Simulation summary

Zn in place of one Ni atom 1.4 Å below the Al-terminated NiAl(100) surface by RPBE on rescaled rev-vdW-DF2 geometries (remark: the same calculation in rev-vdW-DF2 missed its lab check on pure metals) -> segregation energy relative to the equivalent site 4.3 Å below the surface (negative if this site is favored) -0.04 eV